r²SCAN ΔSCF on r²SCAN+rVV10 geometries run on Ir(111), with a quarter layer of O in fcc hollows (2×2), P atom (in Cl2P; bonded to 2 Cl, and to O and Ir of the surface) of reacted PCl3 (split into Cl2P (on Ir and O) and Cl (on Ir)), coverage 0.98 per nm² (remark: not checked against measurements; other products may be lower) finished: core-level P 2p3/2 binding-energy shift (relative to P bonded to 3 Cl in gaseous PCl3, after adding the adsorbate-free surface's work function) = -2.23 eV, initial-state part of the P 2p3/2 shift (relative to P bonded to 3 Cl in gaseous PCl3, after adding the adsorbate-free surface's work function) = 0.78 eV, final-state (screening) part of the P 2p3/2 shift (relative to P bonded to 3 Cl in gaseous PCl3, after adding the adsorbate-free surface's work function) = -3.01 eV
r²SCAN ΔSCF on r²SCAN+rVV10 geometries run on clean (10-10)-oriented AlN surface, P atom (bonded to 3 H, and to Al of the surface) of intact adsorbed PH3, θ = 1.08 nm⁻² (remark: not checked against measurements) finished: core-level P 2p3/2 binding-energy shift (relative to P bonded to 3 H in gaseous PH3) = -0.31 eV, initial-state part of the P 2p3/2 shift (relative to P bonded to 3 H in gaseous PH3) = 1.57 eV, final-state (screening) part of the P 2p3/2 shift (relative to P bonded to 3 H in gaseous PH3) = -1.88 eV
RPBE ΔSCF on r²SCAN+rVV10 geometries run on distorted cubic TaN(100) without adsorbates, P atom (bonded to 3 H, and to Ta of the surface) of intact adsorbed PH3, θ = 0.65 nm⁻² (remark: not checked against measurements; the thin slab distorts; the surface is metastable, as it has a lower form; the slab is probably too thin, so it may be 0.4 eV off) finished: core-level P 2p3/2 binding-energy shift (relative to P bonded to 3 H in gaseous PH3, after adding the adsorbate-free surface's work function) = -2.13 eV
RPBE ΔSCF on r²SCAN+rVV10 geometries run on bare Cu(111), P atom (bonded to 3 C, and to Cu of the surface) of intact adsorbed PMe3, coverage 1.14 per nm² (remark: not checked against measurements) finished: core-level P 2p3/2 binding-energy shift (relative to P bonded to 3 C in gaseous PMe3, after adding the adsorbate-free surface's work function) = -0.28 eV
r²SCAN ΔSCF on r²SCAN+rVV10 geometries run on SiO2(101) (α-cristobalite, single SiOH: 4.9 nm⁻²), P atom (in F4P; bonded to 4 F, and to O of the surface) of reacted PF5 (split into F4HOP (with OH from the slab, with no bond to the surface) and F (on Si)), θ = 0.61 nm⁻² (remark: not checked against measurements; other products may be lower) finished: core-level P 2p3/2 binding-energy shift (relative to P bonded to 5 F in gaseous PF5) = -1.99 eV, initial-state part of the P 2p3/2 shift (relative to P bonded to 5 F in gaseous PF5) = -1.12 eV, final-state (screening) part of the P 2p3/2 shift (relative to P bonded to 5 F in gaseous PF5) = -0.87 eV
PBEsol ΔSCF on r²SCAN+rVV10 geometries run on bare β-Si3N4(0001), P atom (in PH2; bonded to 2 H, and to Si of the surface) of reacted PH3 (split into PH2 (on Si) and H (on N)), coverage 0.67 per nm² (remark: not checked against measurements; the surface is metastable, as it has a lower form; other products may be lower) finished: core-level P 2p3/2 binding-energy shift (relative to P bonded to 3 H in gaseous PH3) = -2.03 eV
PBEsol ΔSCF on r²SCAN+rVV10 geometries run on clean m-HfO2(-111), P atom (bonded to 3 H, and to Hf of the surface) of intact adsorbed PH3, θ = 0.76 nm⁻² (remark: not checked against measurements) finished: core-level P 2p3/2 binding-energy shift (relative to P bonded to 3 H in gaseous PH3) = -0.46 eV
r²SCAN ΔSCF on r²SCAN+rVV10 geometries run on clean (001)-oriented C54 TiSi2 surface, P atom (bonded to 3 H, and to Ti of the surface) of intact adsorbed PH3, θ = 0.64 nm⁻² (remark: not checked against measurements; the thin slab distorts; the surface is metastable, as it has a lower form; at best metastable, as a reacted form is lower) finished: core-level P 2p3/2 binding-energy shift (relative to P bonded to 3 H in gaseous PH3, after adding the adsorbate-free surface's work function) = -2.16 eV, initial-state part of the P 2p3/2 shift (relative to P bonded to 3 H in gaseous PH3, after adding the adsorbate-free surface's work function) = 0.99 eV, final-state (screening) part of the P 2p3/2 shift (relative to P bonded to 3 H in gaseous PH3, after adding the adsorbate-free surface's work function) = -3.15 eV
HSE06 ΔSCF on r²SCAN+rVV10 geometries run on bare α-Al2O3 (0001) substrate, P atom (bonded to 3 H, and to Al of the surface) of intact adsorbed PH3, θ = 0.73 nm⁻² (remark: not checked against measurements) finished: core-level P 2p3/2 binding-energy shift (relative to P bonded to 3 H in gaseous PH3) = 0.78 eV
PBEsol ΔSCF on r²SCAN+rVV10 geometries run on bare NiAl(110), P atom (bonded to 3 Cl, and to Ni of the surface) of intact adsorbed PCl3, coverage 1.08 per nm² (remark: not checked against measurements; at best metastable, as a reacted form is lower) finished: core-level P 2p3/2 binding-energy shift (relative to P bonded to 3 Cl in gaseous PCl3, after adding the adsorbate-free surface's work function) = -2.87 eV
r²SCAN ΔSCF on r²SCAN+rVV10 geometries run on bare Si(100), with buckled dimers (p(2×2)), P atom (bonded to 3 Cl, and to Si of the surface) of intact adsorbed PCl3, coverage 0.85 per nm² (remark: not checked against measurements; at best metastable, as a reacted form is lower; less sure, as electrons probably drifted into a level that the hole pulls down) finished: core-level P 2p3/2 binding-energy shift (relative to P bonded to 3 Cl in gaseous PCl3) = -1.73 eV, final-state (screening) part of the P 2p3/2 shift (relative to P bonded to 3 Cl in gaseous PCl3) = -3.14 eV
PBEsol ΔSCF on r²SCAN+rVV10 geometries run on adsorbate-free Ru(0001), P atom (bonded to 3 H, and to Ru of the surface) of intact adsorbed PH3, θ = 0.99 nm⁻² (remark: not checked against measurements; at best metastable, as a reacted form is lower) finished: core-level P 2p3/2 binding-energy shift (relative to P bonded to 3 H in gaseous PH3, after adding the adsorbate-free surface's work function) = -1.32 eV
PBEsol ΔSCF on r²SCAN+rVV10 geometries run on adsorbate-free Rh(111), P atom (bonded to 3 Rh of the surface) of reacted PCl3 (split into P (on Rh) and 3 × Cl (on Rh)), θ = 1.01 nm⁻² (remark: not checked against measurements; other products may be lower) finished: core-level P 2p3/2 binding-energy shift (relative to P bonded to 3 Cl in gaseous PCl3, after adding the adsorbate-free surface's work function) = -5.72 eV
RPBE ΔSCF on r²SCAN+rVV10 geometries run on adsorbate-free Al(111), P atom (bonded to 3 H, and to Al of the surface) of intact adsorbed PH3, θ = 0.91 nm⁻² (remark: not checked against measurements) finished: core-level P 2p3/2 binding-energy shift (relative to P bonded to 3 H in gaseous PH3, after adding the adsorbate-free surface's work function) = -1.78 eV
RPBE ΔSCF on r²SCAN+rVV10 geometries run on clean (010)-oriented NiSi surface (Pnma convention, b shorter than a and c), P atom (in PH2; bonded to 2 H, and to 2 Si of the surface) of reacted PH3 (split into PH2 (on Si) and H (on Si)), θ = 0.89 nm⁻² (remark: not checked against measurements; the thin slab distorts; the surface is metastable, as it has a lower form; other products may be lower) finished: core-level P 2p3/2 binding-energy shift (relative to P bonded to 3 H in gaseous PH3, after adding the adsorbate-free surface's work function) = -2.22 eV
HSE06 ΔSCF on r²SCAN+rVV10 geometries run on (-111)-oriented monoclinic ZrO2 after surface hydroxylation (4.5 × 10¹⁴ OH/cm² in bridging sites), P atom (in C4H10O3P; bonded to 3 O and C) of reacted BuPO3H2 (split into C4H10O3P (on Zr) and H (on O)), θ = 0.75 nm⁻² (remark: not checked against measurements; other products may be lower) finished: core-level P 2p3/2 binding-energy shift (relative to P bonded to 3 O and C in gaseous BuPO3H2) = -1.45 eV